DFT results

Compound & Space group & Case & Method & Remark & Result & expt. \\
\hline
TaNb$_{2}$C$_{3}$ & Cmmm, orthorhombic & fixed TaNb$_{2}$N$_{3}$ cell & PBE & - & density of states within about 0.4 eV of the Fermi level 0.318 states/eV per atom & - \\
Sn$_{2}$PbSi$_{5}$ & Cmm2, orthorhombic & - & WC & - & density of states within about 0.2 eV of the Fermi level 0.093 states/eV per atom & - \\
Ta$_{2}$Nb$_{5}$C$_{7}$ & C2/m, monoclinic & - & MACE-MPA-0 (machine-learned potential) & - & bulk modulus 347 GPa & - \\
ordered SrHf$_{0.5}$Zr$_{0.5}$O$_{3}$ & P4/mmm, tetragonal & at 8 GPa & PBEsol & - & lattice constant a 4.056 Å; lattice constant c 8.114 Å; density 6.729 g/cm³; mean distance to the nearest neighbour 2.191 Å; shortest distance from Zr to its first shell of neighbours 2.028 Å; longest distance from Zr to its first shell of neighbours 2.040 Å & - \\
SnSi$_{2}$ & P3m1, trigonal & - & GFN1-xTB (tight binding) & - & volume 25.2 Å³/atom & - \\
ordered Ga$_{0.75}$Al$_{0.25}$P & Amm2, orthorhombic & biaxial ε$_{∥}$ = -0.75%, (001) plane & PBEsol & - & static permittivity 12.1 & - \\
Sc$_{4}$Co$_{7}$Ge$_{6}$ & Im$\bar{3}$m, cubic & - & PBE & - & lattice constant a 7.850 Å & a = 7.85 Å (U4Re7Si6 type) \\
trigonal Te & P3121 & +1.5% uniaxial strain along [11-20] & r2SCAN+D3(BJ) & - & energy relative to the unstrained cell 0.361 meV/atom; uniaxial stress, positive in tension 0.248 GPa & - \\
YSb & Fm$\bar{3}$m, cubic & fixed ScSb cell & PBEsol & without LO-TO splitting & top optical phonon 221 cm-1 & - \\
Pb2ZrTiO6 & R3m & +0.5% biaxial strain in the (0001) plane & r2SCAN & - & strain normal to the (0001) plane -0.342 % & - \\
Fe$_{2}$GaO$_{4}$ & Imma, orthorhombic & biaxial ε$_{∥}$ = +1.2%, (001) plane & PBE & doubtful & density of states within about 0.4 eV of the Fermi level 0.528 states/eV per atom; spin polarisation near the Fermi level 2.29 % & - \\
clinopyroxene MgGeO$_{3}$ & C2/c, monoclinic & - & LAK & doubtful: it includes the strain energy of another functional's geometry & energy of formation -2.41 eV/atom & MgGeO3 (phase not stated): formation enthalpy -1208.3 kJ/mol, or -2.5046 eV/atom (298 K) \\